Simulation summary

When the (100) surface of Rb5Cl4I (space group C2/m) (6.8 Å film) is calculated with DFT (PBEsol), the theoretical smallest direct gap is 3.240 eV.